Simulation summary

Crystal, Case, Method, Remark, Result
initially clean Al(100) with 12.6 F atoms added per nm², "recoil ejection of AlF from the surface, kick along the outward normal to the group AlF as a whole with ligands that it shared with its neighbours, which has 5 Al-F, 2 Al-Al and 1 F-Al bonds to the surface and whose Al lies 1.16 Å below the highest atom, 1.27 nm² cell at 0 K, one trajectory after a recoil of 13.35 eV", r²SCAN molecular dynamics, -, largest slab-atom displacement at the moment the ejected AlF comes clear 1.44 Å
initially clean Cu(100) with 1.0 Cl atoms added per nm², "recoil ejection of CuCl from the surface, CuCl with its shared ligands kicked outward normal to the surface, its Cu bonded to 8 surface Cu atoms and its Cl atoms making 3 bonds to surface Cu, Cu 1.67 Å under the uppermost atom, 1.01 nm², 0 K, one run at 5.193 eV recoil", r²SCAN molecular dynamics, -, largest slab-atom displacement at the moment the ejected CuCl comes clear 0.11 Å
initially clean Si(100)-p(2×2) (asymmetric dimers) with 5.1 HBr/nm² added, "recoil ejection of SiHBr from the surface, 10.37 eV center-of-mass recoil of SiHBr along the outward normal, with its Si atom 2.12 Å below the highest atom and 2 Si-Si bonds to the substrate, cell area 1.18 nm², T = 0 K, one trajectory", r²SCAN molecular dynamics, -, largest slab-atom displacement at the moment the ejected SiHBr comes clear 0.43 Å
"F-modified a-InGaZnO4 (O → 2 F, 0.9 per nm²), initially bare", "recoil ejection of InF from the surface, kick along the outward normal to the group InF as a whole with ligands that it shared with its neighbours, which has 3 In-O and 1 F-Ga bonds to the surface and whose In lies 1.10 Å below the highest atom, 1.16 nm² cell at 0 K, one trajectory after a recoil of 13.1 eV", r²SCAN molecular dynamics, a learned potential made the glass, largest slab-atom displacement at the moment the ejected InF comes clear 0.76 Å
"a-HfO2 dosed with 0.8 HBr per nm², starting from the bare surface", "recoil ejection of OH from the surface, T = 0 K, supercell area 1.19 nm², one trajectory following a 8.44 eV outward normal recoil of the whole OH species, with its O atom 1.17 Å deeper than the topmost atom and 2 O–Hf bonds to the surface", r²SCAN molecular dynamics, a learned potential made the glass, largest slab-atom displacement at the moment the ejected OH comes clear 0.30 Å
"zinc-blende ZnS(110), with one H2S for each top Zn, a third of them split into SH and H", "recoil ejection of Zn(SH) from the surface, T = 0 K, supercell area 1.22 nm², one trajectory following a 10.83 eV outward normal recoil of the whole Zn(SH) species, with its Zn atom 2.71 Å deeper than the topmost atom and 3 Zn–S bonds to the surface", r²SCAN molecular dynamics, -, largest slab-atom displacement at the moment the ejected Zn(SH) comes clear 3.11 Å